Simulation summary

r2SCAN+rVV10 run on van der Waals bilayer of WSSe in AbA BcB registry with the S sides of its two S-W-Se layers facing each other, at +4% biaxial strain, sites lettered from the bottom, anions in capitals (remark: not checked against measurements) finished: interlayer spacing d (between the facing atomic planes) = 3.041 Å, out-of-plane potential difference (top minus bottom, in vacuum) = -74.4 mV, interlayer shear phonon frequency with the layers treated as rigid = 16.3 cm⁻¹, wavenumber of the rigid-layer breathing mode = 28.0 cm⁻¹, valence band splitting at the K point (top two bands) = 79 meV, site-averaged interlayer electrostatic potential difference φ_upper − φ_lower = -74.3 mV